First-principles data

1. free-standing monolayer h-BN with one H-functionalized pore (six-atom ring vacancy, one H at each of the 6 rim sites) and a single NH<sub>3</sub> molecule on the sheet, translocation transition state: r2SCAN+rVV10 (remark: the gas bonds to the opening on its way, and may stay there; the molecule can also react with the sheet) harmonic wavenumber of the guest with the sheet held still (highest mode) 3582 cm-1, harmonic wavenumber of the guest with the sheet held still (2nd highest mode) 3537 cm-1, harmonic wavenumber of the guest with the sheet held still (3rd highest mode) 3428 cm-1, harmonic wavenumber of the guest with the sheet held still (4th highest mode) 1668 cm-1, harmonic wavenumber of the guest with the sheet held still (5th highest mode) 1651 cm-1, harmonic wavenumber of the guest with the sheet held still (6th highest mode) 1107 cm-1
2. O/h-BN (one atom on a pristine free-standing monolayer), in the landing configuration: r2SCAN+rVV10 harmonic wavenumber of the guest with the sheet held still (highest mode) 685 cm-1, harmonic wavenumber of the guest with the sheet held still (2nd highest mode) 517 cm-1, harmonic wavenumber of the guest with the sheet held still (3rd highest mode) 353 cm-1